Al2InO6Sc (space group R3) by DFT-HSE06 (remark: doubtful: it includes the strain energy of another functional's geometry) → energy of mixing from InSc3O6 and InAl3O6 in the R3 structure 8.188 meV/atom